Calculated properties

Mg₃IrZn₈ [P3m1], point defect V(Zn)× (site 3 of 4), 36-atom cell | optPBE-vdW | electronic DOS in a window of about ±0.4 eV centered on the Fermi energy 0.258 states/eV per atom
L10 NiPt [P4/mmm], Mo substituting for Pt, 1 in 16 | BEEF-vdW | electronic DOS in a window of about ±0.4 eV centered on the Fermi energy 1.433 states/eV per atom | spin polarisation near the Fermi level -28.14 % | net magnetic moment of the simulation cell (spin only) 11.22 μ_B | largest on-site spin moment 0.588 μ_B
WSTe [R3m], freestanding sheet, 1 layer | PBEsol+D3(BJ)+SOC (remark: doubtful) | EA 4.53 eV
Sr4SnO6 [R-3c] | HSE | calculated largest spacing between adjacent energy levels near the Fermi level 4.725 eV | calculated energy gap between occupied and unoccupied states 4.725 eV